Q: What does DFT (r2SCAN) give for nitrogen on a lattice site complexed with a lattice vacancy in diamond (carbon) (defect charge of +1) (remark: such values missed their lab check)?
A: The ΔEB(C 1s) relative to the perfect crystal (initial state, mean of 3 atoms 1.9 Å from the defect centre) is 1.27 eV, the ΔEB(C 1s) relative to the perfect crystal (initial state, mean of 3 atoms 2.1 Å from the defect centre) is 1.18 eV, the ΔEB(C 1s) relative to the perfect crystal (initial state, mean of 6 atoms 2.6 Å from the defect centre) is 0.89 eV and the ΔEB(C 1s) relative to the perfect crystal (initial state, mean of 3 atoms 3.1 Å from the defect centre) is 0.35 eV.